Simulation summary

At the HSE06 level, CuAlSi2As4 [I-4, tetragonal] shows a formation energy of -0.25 eV per atom.

At the r2SCAN level, BaMg4Si3 [P4/mmm, tetragonal] shows a formation energy of -0.34 eV per atom.